## cubic Hf-Mo compound HfMo$_2$ (Fd$\bar{3}$m, no. 227), elements: metals
r²SCAN results
minimum site-exchange energy of two unlike atoms: 1.97 eV

## Ti4Ge3Si (P21/m), (014) surface
r²SCAN results
electron work function: 4.37 eV

## monoclinic lithium hafnium titanium nitride Li$_8$Hf$_3$TiN$_8$ (Pm, no. 6)
r²SCAN results
formation energy: -1.31 eV atom⁻¹

## tetragonal zinc gold aluminum telluride Zn$_2$AuAlTe$_4$ (I$\bar{4}$2m, no. 121)
HSE06 with spin-orbit coupling results
computed energy gap: 1.42 eV

## Tm3MgPt12 (P4/mmm)
r²SCAN results
average volume per atom: 16.3 Å^3/atom

## triclinic As$_4$C$_{12}$CuF$_{31}$N$_{12}$ (P1, no. 1), (10$\bar{2}$) facet
r²SCAN+rVV10 results
remark: perhaps lowered by a distortion
specific surface energy: 0.10 J m-2

## monoclinic O$_4$Y$_2$ (C2/m, no. 12)
HSE06 results
computed direct gap E$_g$^dir: 5.91 eV

## orthorhombic Fe-Co compound Fe$_7$Co$_{11}$ (Cmmm, no. 65)
r²SCAN results
formation energy: -0.17 eV atom⁻¹